DFT results

1. the second intermediate in the aqueous cleavage of the Si-C bond of Si(CH2SiH3)2F-CH2SiH3 (a cluster model of SiC or SiCO) by water, 3 further explicit waters, in pure water, associative path; at this point: adduct: ωB97M-V/SMD//B3LYP-D4 Si-C Wiberg bond order (bond to the leaving group) 0.68, IAO charge on the central Si atom 1.57 e, partial charge on the leaving carbon from intrinsic atomic orbital analysis -1.10 e, Wiberg index of the Si–O bond just formed 0.62
2. intermediate in the aqueous cleavage of the Si-C bond of Si(OH)3-CH2OH (a cluster model of a low-k film, as made or after a plasma) by HF2⁻, 3 further explicit waters, etchant at 1 mol/L, associative path; at this point: adduct: ωB97M-V/SMD//B3LYP-D4 Si-C Wiberg bond order (bond to the leaving group) 0.73, IAO charge on the central Si atom 1.80 e, partial charge on the leaving carbon from intrinsic atomic orbital analysis -0.48 e, Wiberg index of the Si–F bond just formed 0.44
3. second transition state in the aqueous cleavage of the Si-C bond of Si(OH)3-CH3 (a cluster model of a low-k organosilicate) by HF2⁻, 3 further explicit waters, etchant at 1 mol/L, associative path; at this point: Si-C breaks and H transfer: ωB97M-V/SMD//B3LYP-D4 Si-C Wiberg bond order (bond to the leaving group) 0.40, IAO charge on the central Si atom 1.88 e, partial charge on the leaving carbon from intrinsic atomic orbital analysis -0.93 e
4. intermediate in the aqueous cleavage of the Si-C bond of SiF3-CH2SiH3 (a cluster model of SiC or SiCO) by acid hydrolysis with H3O⁺, 3 further explicit waters, etchant at 1 mol/L, associative path; at this point: adduct: ωB97M-V/SMD//B3LYP-D4 Si-C Wiberg bond order (bond to the leaving group) 0.78, IAO charge on the central Si atom 1.95 e, partial charge on the leaving carbon from intrinsic atomic orbital analysis -1.14 e, Wiberg index of the Si–O bond just formed 0.35